Relaxed structures from a DFT study of Sb on As's site at the Ga core of the 90° Shockley partial in GaAs (F-43m)

They can include metastable forms and reference structures, such as a clean host or a free molecule. Learned potentials proposed many of the starting structures, and made any amorphous part.

The defect in the dipole's cell (As287Ga288Sb, charge +3, net moment 1 μB), relaxed in r2SCAN:
576
Lattice="19.6274 -19.6999 0.0151 21.968 19.6999 -0.0305 0 0 16.0337" pbc="T T T"
As 20.428 -16.821 0.021
Ga 22.705 -15.972 0.025
As 15.679 -13.544 0.016
As 22.61 -13.522 0.016
Ga 17.995 -12.715 0.016
Ga 24.878 -12.643 0.01
As 10.982 -10.27 0.025
As 17.968 -10.256 0.008
As 24.869 -10.207 0.002
Ga 20.283 -9.431 0.005
Ga 29.507 -6.187 0.014
Ga 8.649 -6.095 0.021
As 29.566 -3.733 0.007
As 8.64 -3.599 0.027
Ga 3.833 -2.866 0.026
Ga 1.116 0.426 0.034
As 35.445 2.819 0.006
As 7.553 3.049 0.005
Ga 37.756 3.701 -0.006
As 16.668 6.142 -0.008
As 30.596 6.098 0.03
As 23.578 6.171 -0.008
Ga 32.935 6.941 0.002
Ga 18.976 6.969 -0.011
Ga 25.913 6.985 -0.001
As 12.131 9.422 -0.013
As 19.013 9.42 -0.003
As 25.959 9.45 -0.002
Ga 14.431 10.212 0.021
Ga 21.316 10.257 -0.009
Ga 28.29 10.272 0.013
As 21.289 12.715 -0.01
As 28.289 12.751 -0.001
Ga 16.696 13.464 -0.011
Ga 23.594 13.541 -0.01
As 23.495 15.999 -0.016
Ga 18.861 16.795 -0.017
As 3.476 -0.41 0.102
Ga 7.612 0.653 0.125
Ga 30.581 3.614 0.083
As 14.409 12.648 0.065
Ga 31.879 -3.013 0.214
As 32.437 -0.626 0.726
As 34.73 -0.621 1.742
As 12.291 -3.685 1.946
As 28.786 -0.47 1.94
As 15.017 -0.41 1.935
Ga 24.321 0.435 1.921
Ga 10.902 0.717 1.947
As 16.984 -16.823 2.018
Ga 19.281 -15.982 2.026
As 19.165 -13.533 2.018
As 26.021 -13.439 2.014
Ga 14.469 -12.765 2.021
Ga 21.463 -12.703 2.02
As 14.469 -10.285 2.015
As 21.434 -10.251 2.008
As 28.299 -10.221 1.99
Ga 16.8 -9.451 2.015
Ga 30.614 -9.488 1.998
Ga 9.815 -9.418 2.033
Ga 23.73 -9.412 2.009
As 30.609 -7.067 2.003
As 16.847 -6.982 2.012
As 23.766 -6.964 2
As 9.836 -6.923 2.027
Ga 12.199 -6.153 1.985
Ga 19.18 -6.159 2.004
Ga 26.07 -6.156 1.997
As 5.069 -3.655 2.029
As 19.308 -3.698 2.002
As 26.165 -3.703 1.99
Ga 35.114 -3.038 2.007
Ga 14.679 -2.863 1.973
Ga 21.644 -2.856 1.989
Ga 28.471 -2.925 2.007
Ga 7.403 -2.804 2.049
As 21.963 -0.408 1.967
Ga 17.377 0.412 1.957
Ga 39.285 0.428 1.979
As 4.22 2.895 2.02
As 17.67 2.858 1.98
As 24.623 2.879 1.977
As 10.85 3.099 2.002
Ga 34.153 3.563 2.01
Ga 19.994 3.699 1.981
Ga 27.001 3.672 1.991
Ga 6.434 3.843 2.034
Ga 13.198 3.778 1.984
As 27.08 6.139 1.997
As 34.098 6.062 1.998
As 13.243 6.206 1.991
As 20.111 6.151 1.991
Ga 29.431 6.934 2.04
Ga 15.555 6.973 1.998
Ga 22.427 6.99 1.993
Ga 8.68 7.058 1.959
As 15.573 9.409 2.018
As 22.473 9.448 1.997
As 29.46 9.422 2.017
Ga 17.868 10.234 2.001
Ga 24.792 10.275 1.999
As 17.838 12.682 2.003
As 24.78 12.739 1.996
Ga 20.124 13.52 1.995
Ga 27.101 13.572 2.002
As 20.02 15.974 1.985
Ga 22.301 16.814 1.986
As 21.982 19.272 1.999
Ga 32.897 -6.297 2.112
Ga 4.65 0.457 2.09
As 31.704 2.77 2.136
As 32.861 -3.869 2.238
As 7.117 -0.326 2.26
Ga 31.033 0.397 2.449
As 11.724 -0.433 3.883
As 38.088 -0.435 3.919
Ga 27.642 0.409 3.895
Ga 35.699 0.41 3.881
As 20.435 -16.823 4.029
Ga 22.711 -15.977 4.047
As 15.674 -13.556 4.02
As 22.608 -13.53 4.026
Ga 17.992 -12.725 4.02
Ga 24.882 -12.677 4.037
As 10.981 -10.28 4.031
As 17.971 -10.267 4.013
As 24.854 -10.242 4.016
Ga 13.312 -9.438 4.02
Ga 20.285 -9.439 4.012
Ga 27.15 -9.45 4.002
As 13.345 -6.956 4.013
As 20.328 -6.982 4.003
As 27.157 -7.022 4.001
Ga 29.469 -6.322 4.007
Ga 15.689 -6.138 4.011
Ga 22.638 -6.144 4.002
Ga 8.671 -6.048 4.036
As 29.463 -3.91 3.995
As 36.248 -3.77 4.03
As 15.79 -3.663 4.015
As 22.759 -3.69 3.992
As 8.683 -3.529 4.05
Ga 3.815 -2.878 4.025
Ga 11.139 -2.858 3.95
Ga 18.164 -2.861 4
Ga 25.073 -2.864 3.989
As 3.488 -0.418 4.049
As 18.449 -0.411 3.996
As 25.339 -0.414 3.961
Ga 1.147 0.428 4.008
Ga 14.039 0.438 3.992
Ga 20.826 0.427 3.977
As 28.14 2.831 4.018
As 35.415 2.85 3.997
As 14.268 2.884 3.973
As 21.124 2.873 3.982
As 7.532 3.042 4.038
Ga 16.578 3.7 3.986
Ga 23.468 3.706 3.981
Ga 37.753 3.689 3.983
Ga 9.767 3.939 4.043
As 16.67 6.146 4.002
As 23.582 6.165 3.992
As 9.813 6.333 3.981
Ga 32.936 6.926 4.011
Ga 12.13 7.036 3.996
Ga 18.977 6.968 3.995
Ga 25.917 6.984 3.997
As 19.012 9.417 4.001
As 12.131 9.458 4.002
As 25.965 9.454 4
Ga 14.442 10.202 4.031
Ga 21.313 10.254 4
Ga 28.297 10.285 4.012
As 21.284 12.71 3.998
As 28.305 12.772 4.005
Ga 16.697 13.482 4.015
Ga 23.588 13.534 3.997
As 23.483 15.991 3.989
Ga 18.864 16.814 3.981
Ga 30.565 3.605 4.131
As 30.59 6.091 4.073
As 14.429 12.627 4.074
Ga 31.674 -3.039 4.241
Ga 8.073 0.677 4.382
As 31.154 -0.637 4.768
Ga 10.286 0.664 5.479
As 28.849 -0.617 5.754
As 34.786 -0.485 5.929
Ga 39.261 0.414 5.932
As 10.917 2.987 5.944
As 16.959 -16.834 6.021
Ga 19.263 -15.998 6.031
As 19.155 -13.545 6.026
As 26.025 -13.468 6.048
Ga 14.508 -12.728 6.027
Ga 21.454 -12.714 6.03
As 14.491 -10.263 6.018
As 21.427 -10.261 6.018
As 28.296 -10.209 6.016
Ga 30.61 -9.468 6.026
Ga 9.815 -9.421 6.035
Ga 16.816 -9.439 6.014
Ga 23.721 -9.421 6.017
As 16.86 -6.977 6.002
As 23.753 -6.976 6.008
As 30.608 -7.042 6.033
As 9.83 -6.925 6.038
Ga 19.19 -6.156 6.004
Ga 26.057 -6.183 6.005
Ga 12.178 -6.105 6.02
As 5.011 -3.702 6.029
As 19.318 -3.698 5.991
As 26.128 -3.741 6.001
As 12.235 -3.61 6.023
Ga 28.429 -3.019 5.98
Ga 21.651 -2.856 5.994
Ga 35.09 -2.947 6.017
Ga 7.313 -2.828 6.042
Ga 14.641 -2.827 6.035
As 21.95 -0.408 5.978
Ga 17.339 0.424 6.025
Ga 24.282 0.446 5.975
As 4.214 2.891 6.041
As 17.679 2.865 5.993
As 24.601 2.887 5.994
Ga 20.006 3.698 5.99
Ga 26.965 3.698 5.993
Ga 34.233 3.679 6.04
Ga 13.203 3.767 5.968
As 34.151 6.14 6.014
As 13.249 6.197 5.988
As 20.113 6.152 5.999
As 27.067 6.158 6.009
Ga 15.555 6.977 6.009
Ga 22.43 6.981 5.997
Ga 29.414 6.962 6.049
Ga 8.675 7.07 6.003
As 15.577 9.412 6.033
As 22.469 9.437 6.003
As 29.453 9.44 6.025
Ga 17.875 10.227 6.006
Ga 24.786 10.256 6.005
As 17.849 12.67 6.007
As 24.759 12.716 6.002
Ga 20.128 13.53 6.001
Ga 27.074 13.537 6.005
As 20.023 15.987 5.99
Ga 22.306 16.824 5.993
As 21.996 19.283 5.975
Ga 32.906 -6.285 6.088
As 14.933 -0.364 6.114
Ga 4.489 0.438 6.099
Ga 6.455 3.798 6.063
As 32.875 -3.853 6.169
As 6.784 -0.404 6.155
As 31.904 2.819 6.151
Ga 32.556 0.44 6.459
As 10.254 -0.398 7.732
Ga 10.847 -2.823 7.941
As 25.493 -0.41 7.917
Ga 27.892 0.423 7.886
Ga 35.941 0.384 7.884
As 20.42 -16.826 8.039
Ga 22.697 -15.979 8.048
As 15.681 -13.552 8.032
As 22.608 -13.526 8.035
Ga 17.996 -12.72 8.031
Ga 24.879 -12.649 8.033
As 10.979 -10.269 8.043
As 17.972 -10.261 8.02
As 24.868 -10.21 8.022
Ga 13.315 -9.448 8.02
Ga 20.285 -9.434 8.021
Ga 27.165 -9.393 8.014
As 13.361 -6.971 7.999
As 20.329 -6.975 8.01
As 27.197 -6.956 8.015
Ga 15.707 -6.165 8.007
Ga 29.508 -6.187 8.03
Ga 8.604 -6.133 8.042
Ga 22.641 -6.138 8.011
As 36.241 -3.794 8.005
As 15.834 -3.702 7.992
As 22.766 -3.68 8
As 29.567 -3.732 8.023
Ga 3.817 -2.868 8.045
Ga 18.194 -2.878 7.998
Ga 25.085 -2.85 7.999
As 18.522 -0.431 7.976
As 38.243 -0.44 7.973
Ga 20.849 0.43 7.976
As 35.444 2.816 8.023
As 7.617 2.913 8.029
As 21.129 2.876 7.997
As 28.174 2.86 7.976
As 14.311 3.023 8.002
Ga 16.632 3.75 7.998
Ga 23.466 3.715 7.999
Ga 37.756 3.695 8.01
Ga 9.848 3.825 7.961
As 30.595 6.099 8.047
As 9.827 6.248 7.98
As 16.695 6.184 8.012
As 23.575 6.168 8.007
Ga 32.935 6.94 8.019
Ga 12.129 7.01 7.994
Ga 18.998 6.992 8.006
Ga 25.908 6.977 8.015
As 12.133 9.432 8.003
As 19.022 9.437 8.014
As 25.947 9.438 8.015
Ga 14.434 10.218 8.039
Ga 21.322 10.264 8.008
Ga 28.275 10.252 8.03
As 21.288 12.719 8.007
As 28.255 12.722 8.017
Ga 16.699 13.467 8.005
Ga 23.591 13.54 8.008
As 23.485 15.996 8.002
Ga 18.865 16.796 7.999
As 8.522 -3.662 8.05
As 3.458 -0.416 8.119
Ga 1.11 0.42 8.052
Ga 7.92 0.45 8.141
Ga 30.58 3.614 8.099
As 14.411 12.652 8.082
Ga 31.881 -3.013 8.23
Ga 13.946 0.632 8.168
As 32.438 -0.625 8.743
Ga 11.559 0.655 9.465
As 34.733 -0.62 9.759
As 12.247 -3.606 9.888
Ga 24.329 0.436 9.931
As 16.98 -16.826 10.037
Ga 19.275 -15.985 10.042
As 19.163 -13.535 10.036
As 26.028 -13.477 10.016
Ga 14.47 -12.772 10.033
Ga 21.459 -12.703 10.034
As 14.473 -10.294 10.022
As 21.433 -10.251 10.025
As 28.295 -10.217 10.006
Ga 16.803 -9.458 10.024
Ga 30.611 -9.486 10.015
Ga 23.727 -9.407 10.023
As 30.608 -7.064 10.021
As 16.854 -6.99 10.014
As 23.765 -6.959 10.016
As 9.832 -6.916 10.039
Ga 19.185 -6.163 10.014
Ga 26.069 -6.15 10.017
Ga 12.182 -6.099 9.969
As 19.318 -3.702 10.005
As 26.164 -3.698 10.008
Ga 35.115 -3.038 10.025
Ga 14.674 -2.856 9.971
Ga 21.651 -2.854 10.001
Ga 28.472 -2.924 10.023
As 28.784 -0.469 9.956
As 15.158 -0.422 10.006
As 21.975 -0.406 9.969
Ga 17.478 0.43 9.983
Ga 39.286 0.426 10
As 4.223 2.883 10.03
As 17.7 2.876 10.003
As 24.625 2.881 9.994
As 10.948 2.985 9.95
Ga 34.152 3.561 10.026
Ga 20.016 3.709 10.003
Ga 27.002 3.673 10.008
Ga 6.459 3.788 9.993
Ga 13.204 3.848 10.006
As 27.081 6.14 10.014
As 34.097 6.06 10.014
As 20.121 6.159 10.01
As 13.264 6.257 10.015
Ga 15.575 6.998 10.02
Ga 22.434 6.993 10.012
Ga 8.674 7.063 9.964
As 15.584 9.428 10.037
As 22.473 9.449 10.015
As 29.46 9.423 10.034
Ga 17.877 10.246 10.02
Ga 24.79 10.271 10.018
As 17.841 12.691 10.022
As 24.77 12.733 10.016
Ga 20.128 13.525 10.014
Ga 27.088 13.563 10.024
As 20.021 15.977 10.006
Ga 22.302 16.815 10.008
As 21.983 19.272 10.023
Ga 9.816 -9.413 10.051
Ga 32.897 -6.296 10.129
As 5.04 -3.671 10.053
Ga 7.355 -2.8 10.094
Ga 4.643 0.441 10.103
Ga 29.431 6.935 10.058
As 31.702 2.77 10.153
As 32.861 -3.868 10.256
As 7.034 -0.34 10.256
Ga 31.031 0.397 10.466
As 11.813 -0.391 11.69
Ga 11.188 -2.8 11.945
As 38.087 -0.435 11.94
Ga 27.64 0.41 11.913
Ga 35.699 0.41 11.899
As 20.432 -16.824 12.045
Ga 22.709 -15.979 12.044
As 15.674 -13.556 12.037
As 22.606 -13.531 12.039
Ga 17.991 -12.724 12.036
Ga 24.881 -12.679 12.022
As 10.982 -10.28 12.046
As 17.97 -10.267 12.029
As 24.854 -10.242 12.023
Ga 13.313 -9.439 12.015
Ga 20.283 -9.438 12.027
Ga 27.149 -9.449 12.016
As 13.349 -6.958 11.982
As 20.327 -6.981 12.019
As 27.155 -7.021 12.019
Ga 29.468 -6.322 12.025
Ga 15.698 -6.156 12.011
Ga 22.637 -6.141 12.018
As 29.462 -3.91 12.012
As 36.248 -3.768 12.049
As 15.811 -3.688 11.994
As 22.758 -3.687 12.009
Ga 18.182 -2.87 12.002
Ga 25.073 -2.861 12.008
As 18.528 -0.422 12.011
As 25.336 -0.41 11.979
Ga 1.145 0.426 12.037
Ga 14.095 0.423 12.011
Ga 20.877 0.429 11.994
As 28.14 2.831 12.036
As 35.414 2.85 12.015
As 14.284 2.885 11.974
As 21.136 2.878 12.007
As 7.55 3.033 12.022
Ga 16.584 3.702 12.006
Ga 23.476 3.711 12.003
Ga 37.751 3.689 12.001
Ga 9.803 3.896 11.956
As 16.679 6.149 12.02
As 23.587 6.17 12.012
As 9.826 6.303 11.958
Ga 32.936 6.926 12.027
Ga 12.129 7.049 12.012
Ga 18.983 6.972 12.014
Ga 25.921 6.988 12.016
As 19.015 9.42 12.019
As 12.128 9.467 12.022
As 25.969 9.458 12.018
Ga 14.443 10.205 12.05
Ga 21.316 10.256 12.02
Ga 28.302 10.292 12.03
As 21.285 12.711 12.018
As 28.314 12.781 12.022
Ga 16.698 13.483 12.034
Ga 23.588 13.535 12.018
As 23.483 15.991 12.015
Ga 18.863 16.815 12.001
Ga 8.682 -6.03 12.051
As 8.713 -3.506 12.056
Ga 3.814 -2.876 12.053
As 3.482 -0.417 12.072
Ga 30.564 3.606 12.149
As 30.59 6.091 12.091
As 14.429 12.63 12.093
Ga 31.673 -3.039 12.258
Ga 8.061 0.655 12.309
As 31.152 -0.636 12.785
Ga 10.329 0.713 13.249
As 28.847 -0.617 13.772
As 34.783 -0.484 13.946
As 10.908 3.01 13.909
As 16.96 -16.831 14.04
Ga 19.266 -15.994 14.046
As 19.155 -13.542 14.044
As 26.021 -13.442 14.043
Ga 14.507 -12.722 14.041
Ga 21.454 -12.711 14.042
As 14.487 -10.257 14.026
As 21.425 -10.259 14.035
As 28.301 -10.224 14.022
Ga 30.609 -9.466 14.045
Ga 16.814 -9.439 14.03
Ga 23.72 -9.423 14.028
As 16.857 -6.978 14.018
As 23.751 -6.977 14.025
As 9.845 -6.921 14.046
Ga 19.187 -6.157 14.021
Ga 26.056 -6.184 14.024
Ga 12.206 -6.145 14
As 12.294 -3.675 13.981
As 19.316 -3.699 14.009
As 26.125 -3.741 14.02
Ga 28.427 -3.02 13.997
Ga 14.686 -2.878 14.02
Ga 21.651 -2.856 14.013
Ga 35.088 -2.946 14.035
As 15.071 -0.428 14.048
As 21.959 -0.408 14.013
Ga 17.419 0.415 14.024
Ga 24.288 0.447 14.002
Ga 39.258 0.417 13.954
As 4.213 2.894 14.044
As 17.678 2.862 14.013
As 24.605 2.889 14.016
Ga 20.004 3.699 14.013
Ga 26.967 3.701 14.013
Ga 6.435 3.838 14.007
Ga 13.202 3.764 13.958
As 34.152 6.141 14.03
As 13.25 6.195 13.999
As 20.115 6.152 14.018
As 27.07 6.161 14.028
Ga 8.688 7.048 13.986
Ga 15.554 6.974 14.024
Ga 22.432 6.984 14.017
As 22.473 9.441 14.021
As 29.457 9.444 14.041
Ga 17.874 10.225 14.024
Ga 24.792 10.263 14.023
As 17.849 12.669 14.025
As 24.771 12.725 14.021
Ga 20.128 13.529 14.02
Ga 27.09 13.55 14.023
As 20.022 15.986 14.01
Ga 22.304 16.825 14.014
As 21.991 19.284 13.999
Ga 9.818 -9.418 14.051
As 30.606 -7.041 14.052
Ga 32.904 -6.285 14.106
As 5.045 -3.686 14.051
Ga 7.37 -2.837 14.067
Ga 4.502 0.441 14.109
Ga 34.233 3.68 14.057
Ga 29.416 6.964 14.067
As 15.577 9.409 14.051
As 32.873 -3.853 14.187
As 6.837 -0.396 14.151
As 31.904 2.819 14.168
Ga 32.554 0.44 14.475
Sb 11.213 -0.316 15.642
As 25.493 -0.412 15.943
Ga 27.892 0.422 15.906
Ga 35.938 0.386 15.901
Ga 9.84 3.826 15.938
Ga 13.319 -9.451 16.037
Ga 27.171 -9.406 16.024
As 13.363 -6.979 16.015
As 20.324 -6.973 16.031
As 27.199 -6.965 16.029
Ga 15.708 -6.171 16.029
Ga 22.638 -6.141 16.029
As 36.238 -3.796 16.022
As 15.838 -3.709 16.019
As 22.761 -3.682 16.022
Ga 11.057 -2.921 15.985
Ga 18.194 -2.881 16.019
Ga 25.081 -2.852 16.019
As 18.518 -0.433 16.017
As 38.238 -0.441 15.991
Ga 20.844 0.428 16.01
Ga 13.883 0.49 15.97
As 14.233 2.915 15.993
As 21.127 2.875 16.017
As 28.176 2.859 15.994
Ga 16.566 3.695 16.014
Ga 23.465 3.718 16.019
As 9.821 6.248 15.989
Ga 12.129 6.998 16.006
